Crystal & Space group & Case & Method & Remark & Result \\
\hline
NiSi2 & Fm-3m, no. 225 & scandium diffusion via vacancies, Sc on an Ni site next to an Ni vacancy, the lowest-energy complex having Sc shifted to Si's site, μ limits set by elemental references or spontaneous vacancies, other phases excluded & optB86b-vdW on r²SCAN geometries & the same calculation in r2SCAN missed its lab check; an upper bound; diffusion in real samples may be far faster & activation energy of diffusion with equilibrium vacancies (Ni-rich) 3.48 eV; activation energy of diffusion with equilibrium vacancies (Si-rich) 2.50 eV \\
RhSi & Pnma & Li migration by the vacancy mechanism, on Si's site, paired with a vacancy of Si, axes b < a < c, rich limits set by the pure elements or spontaneous vacancies, ignoring other compounds & PBEsol on r²SCAN geometries & the same calculation in r2SCAN missed its lab check; diffusion in real samples may be far faster & activation energy of diffusion with equilibrium vacancies (Rh-rich) 2.10 eV; activation energy of diffusion with equilibrium vacancies (Si-rich) 3.87 eV \\
ZrB2 & P6/mmm, no. 191 & beryllium diffusion via vacancies, Zr sublattice, paired with V_Zr, rich limits at the elemental references or the onset of spontaneous vacancy formation, other compounds not considered & RPBE on r²SCAN geometries & the same calculation in r2SCAN missed its lab check; may not be converged with the cell's size; an upper bound; diffusion in real samples may be far faster & activation energy of diffusion with equilibrium vacancies (Zr-rich) 9.16 eV; activation energy of diffusion with equilibrium vacancies (B-rich) 6.17 eV \\
Ag & Fm-3m & K migration by the vacancy mechanism, on Ag's site, paired with a vacancy of Ag & r2SCAN & this method missed its lab check on differences between solutes & activation energy of diffusion with equilibrium vacancies 1.05 eV; activation energy of diffusion at a fixed vacancy concentration 0.21 eV \\
RuSi & Pm-3m, no. 221 & aluminum diffusion via vacancies, Ru sublattice, paired with V_Ru, rich limits at the elemental references or the onset of spontaneous vacancy formation, other compounds not considered & r2SCAN & this method missed its lab check; may not be converged with the cell's size; an upper bound; diffusion in real samples may be far faster & activation energy of diffusion with equilibrium vacancies (Ru-rich) 4.62 eV; activation energy of diffusion with equilibrium vacancies (Si-rich) 4.35 eV \\
TiSi & Pnma, no. 62 & manganese diffusion via vacancies, replacing titanium, paired with a titanium vacancy, axes b < c < a, rich limits from the pure elements or spontaneous vacancy formation, competing compounds not considered & RPBE on r²SCAN geometries & the same calculation in r2SCAN missed its lab check; diffusion in real samples may be far faster & activation energy of diffusion with equilibrium vacancies (Ti-rich) 5.83 eV; activation energy of diffusion with equilibrium vacancies (Si-rich) 4.35 eV \\
Ni2Al3 & P-3m1, no. 164 & cadmium diffusion via vacancies, Al sublattice, paired with V_Al, rich limits at the elemental references or the onset of spontaneous vacancy formation, other compounds not considered & PBEsol on r²SCAN geometries & the same calculation in r2SCAN missed its lab check; an upper bound; diffusion in real samples may be far faster & activation energy of diffusion with equilibrium vacancies (Ni-rich) 2.69 eV; activation energy of diffusion with equilibrium vacancies (Al-rich) 3.73 eV \\
CoSi2 & Fm-3m, no. 225 & calcium diffusion via vacancies, Si sublattice, paired with V_Si, rich limits at the elemental references or the onset of spontaneous vacancy formation, other compounds not considered & optB86b-vdW on r²SCAN geometries & the same calculation in r2SCAN missed its lab check; an upper bound; diffusion in real samples may be far faster & activation energy of diffusion with equilibrium vacancies (Co-rich) 1.85 eV; activation energy of diffusion with equilibrium vacancies (Si-rich) 2.52 eV \\
TiSi2 & Cmcm & Ge migration by the vacancy mechanism, on Si's site, paired with a vacancy of Si, axes a < c < b, rich limits set by the pure elements or spontaneous vacancies, ignoring other compounds & r2SCAN & this method missed its lab check; diffusion in real samples may be far faster & activation energy of diffusion with equilibrium vacancies (Ti-rich) 0.86 eV; activation energy of diffusion with equilibrium vacancies (Si-rich) 1.57 eV \\
ScAl & Pm-3m, no. 221 & tantalum diffusion via vacancies, Al sublattice, paired with V_Al, rich limits at the elemental references or the onset of spontaneous vacancy formation, other compounds not considered & optB86b-vdW on r²SCAN geometries & the same calculation in r2SCAN missed its lab check; the whole cell distorts, so it may depend on the cell's size; an upper bound; diffusion in real samples may be far faster & activation energy of diffusion with equilibrium vacancies (Sc-rich) 3.31 eV; activation energy of diffusion with equilibrium vacancies (Al-rich) 4.26 eV \\
Nb2N & P-31m, no. 162 & manganese diffusion via vacancies, Nb sublattice, paired with V_Nb, rich limits at the elemental references or the onset of spontaneous vacancy formation, other compounds not considered & RPBE on r²SCAN geometries & the same calculation in r2SCAN missed its lab check; diffusion in real samples may be far faster & activation energy of diffusion with equilibrium vacancies (Nb-rich) 5.10 eV; activation energy of diffusion with equilibrium vacancies (N-rich) 3.88 eV \\
IrO2 & P4_2/mnm, no. 136 & indium diffusion via vacancies, Ir sublattice, paired with V_Ir, rich limits at the elemental references or the onset of spontaneous vacancy formation, other compounds not considered & r2SCAN & this method missed its lab check; diffusion in real samples may be far faster & activation energy of diffusion with equilibrium vacancies (Ir-rich) 8.68 eV; activation energy of diffusion with equilibrium vacancies (O-rich) 5.83 eV \\
Zr & P63/mmc & Na migration by the vacancy mechanism, on Zr's site, paired with a vacancy of Zr & RPBE on r²SCAN geometries & the same calculation in r2SCAN missed its lab check on differences between solutes & activation energy of diffusion with equilibrium vacancies 2.58 eV; activation energy of diffusion at a fixed vacancy concentration 0.53 eV \\
Nb4N3 & I4/mmm, no. 139 & molybdenum diffusion via vacancies, Nb sublattice, paired with V_Nb, rich limits at the elemental references or the onset of spontaneous vacancy formation, other compounds not considered & RPBE on r²SCAN geometries & the same calculation in r2SCAN missed its lab check; diffusion in real samples may be far faster & activation energy of diffusion with equilibrium vacancies (Nb-rich) 4.76 eV; activation energy of diffusion with equilibrium vacancies (N-rich) 3.39 eV \\
Al & Fm-3m & Na migration by the vacancy mechanism, on Al's site, paired with a vacancy of Al & optB86b-vdW on r²SCAN geometries & the same calculation in r2SCAN missed its lab check on differences between solutes & activation energy of diffusion with equilibrium vacancies 1.01 eV; activation energy of diffusion at a fixed vacancy concentration 0.48 eV \\
NbAl3 & I4/mmm & Co migration by the vacancy mechanism, on Al's site, paired with a vacancy of Al, rich limits set by the pure elements or spontaneous vacancies, ignoring other compounds & PBEsol on r²SCAN geometries & the same calculation in r2SCAN missed its lab check; diffusion in real samples may be far faster & activation energy of diffusion with equilibrium vacancies (Nb-rich) 3.16 eV; activation energy of diffusion with equilibrium vacancies (Al-rich) 3.73 eV \\